## reaction CH₃OH* → CH₂OH* + H* on Ru(0001) precovered with 0.6 p-cymene per nm², 1.59 nm² cell, cymene: p-cymene
harmonic transition-state theory on RPBE//rev-vdW-DF2 results
remark: any barrier to entering the layer is left out
log10 of the reaction probability per collision from the gas (300 °C, if the layer doesn't block it): -10.9

## HCHO* → HCO* + H* on acac-precovered Mo(110) (2.3 acac/nm²), 1.75 nm² cell, acac: acetylacetonate
harmonic transition-state theory on RPBE//rev-vdW-DF2 results
remark: the layer has a lower arrangement that the search missed; any barrier to entering the layer is left out
log10 of the reaction probability per collision from the gas (300 °C, if the layer doesn't block it): 0.0

## surface reaction CH₃OH(ads) → CH₃O(ads) + H(ads) on Cp-covered Ir(111) (1.9 Cp nm⁻²), slab cell with a surface area of 1.61 nm²
harmonic transition-state theory on RPBE//rev-vdW-DF2 results
remark: the layer has a lower arrangement that the search missed; any barrier to entering the layer is left out
log10 of the reaction probability per collision from the gas (300 °C, if the layer doesn't block it): -11.0

## conversion of adsorbed (CH₃)₂NNH₂ to adsorbed CH₃N(CH₂)NH₂ plus adsorbed hydrogen on Rh(111) covered beforehand by 1.3 hfac per nm², 1.57 nm² cell, hfac: hexafluoroacetylacetonate
harmonic transition-state theory on optB88-vdW//rev-vdW-DF2 results
remark: the same calculation in rev-vdW-DF2 missed its lab check on clean surfaces' barriers; any barrier to entering the layer is left out; may be too fast, as any rise to the separated fragments isn't counted
log10 of the reaction probability per collision from the gas (300 °C, if the layer doesn't block it): 0.0